Compound, Space group, System, Method, Remark, Result
cuprite dicopper oxide, -, "v_{O}–Cl_{O}, charge +1, atom: O with 4 Cu at 1.83 to 1.85 Å, 3.6 Å from the defect", HSE06 ΔSCF on r2SCAN geometries, such values missed their lab check, core-level O 1s binding-energy shift (relative to the perfect crystal) 0.56 eV
α-cristobalite SiO2(101) with 4.9 single silanols per nm², -, "O atom (in a molecule with no bond to the surface; bonded to C; accepting 2 H bonds from O) of intact adsorbed tBuCOOH, coverage 0.61 per nm²", PBEsol ΔSCF on r2SCAN+rVV10 geometries, not checked against measurements, core-level O 1s binding-energy shift (relative to O bonded to C in gaseous tBuCOOH) 0.14 eV
"hydroxylated monoclinic HfO2(-111) surface (2.3 terminal OH/nm², 2.3 bridging OH/nm²)", -, "O atom (bonded to C, and to Hf of the surface; one of 2 alike) of intact adsorbed CO2, θ = 0.76 nm⁻²", HSE06 ΔSCF on r2SCAN+rVV10 geometries, "not checked against measurements; at best metastable, as a reacted form is lower", core-level O 1s binding-energy shift (relative to O bonded to C in gaseous CO2) -4.42 eV
Si0.5Ge0.5(100)-2×1 with 1 ML of H (one on every dimer atom), -, "O atom (in C5H3F6O2; bonded to C, and to Si of the surface; accepting an H bond from O) of reacted hexafluoroacetylacetone (enol) (turned into C5H3F6O2 (with H from the slab, on Si)), θ = 0.82 nm⁻²", HSE06 ΔSCF on r2SCAN+rVV10 geometries, not checked against measurements; one random arrangement of the alloy; other products may be lower, core-level O 1s binding-energy shift (relative to O bonded to C in gaseous Hhfac) -1.93 eV
low-density amorphous structure of InGaZnO4 at 5.53 grams per cubic centimetre, -, "O atom (neighbours Ga at 1.82 Å (which has 4 O), In at 2.05 Å (5 O), In at 2.25 Å (4 O); 3.21 Å from the defect) at an O vacancy holding one H (charge -1; as H on metal; the missing O was bonded to 2 In and 1 Ga; nearest metals In at 1.9 Å, Ga at 1.9 Å, In at 2.1 Å, Zn at 3.9 Å and Zn at 3.9 Å)", LAK ΔSCF on r2SCAN geometries, "not checked against measurements; a learned potential made the glass; metals trap two of the electrons, and in HSE06 such forms are almost never as stable as charge +1; without the cell's charged background, about 0.2 eV higher per unit of positive charge", core-level O 1s binding-energy shift (relative to its element's mean in the defect-free film) -0.68 eV
monoclinic ZrO2, P21/c, "C on O's site next to Mg on Zr's site, charge +2, on the O site with 3 Zr at 2.05 to 2.16 Å, atom: O with 1 C at 1.31 Å, 1 Mg at 2.22 Å and 2 Zr at 2.47 to 2.65 Å, 1.3 Å from the defect", HSE06 ΔSCF on r2SCAN geometries, such values missed their lab check, core-level O 1s binding-energy shift (relative to the same site in the perfect crystal) 2.87 eV; core-level O 1s binding-energy shift (relative to the mean over O's sites in the perfect crystal) 2.62 eV
amorphous gallium-zinc oxide (1:5 Ga:Zn), -, "O atom (neighbours Zn at 1.92 Å (which has 4 O), Zn at 1.97 Å (4 O), Ga at 1.99 Å (5 O), Zn at 2.08 Å (4 O)), no defects, quench #1", LAK ΔSCF on r2SCAN geometries, not checked against measurements; a learned potential made the glass, core-level O 1s binding-energy shift (relative to its element's mean in the defect-free film) -0.19 eV
pristine copper (111) substrate, -, "O atom (bonded to C, and to Cu of the surface) of intact adsorbed EtCOOH, θ = 1.14 nm⁻²", PBEsol ΔSCF on r2SCAN+rVV10 geometries, not checked against measurements, "core-level O 1s binding-energy shift (relative to O bonded to C in gaseous EtCOOH, after adding the adsorbate-free surface's work function) -1.01 eV"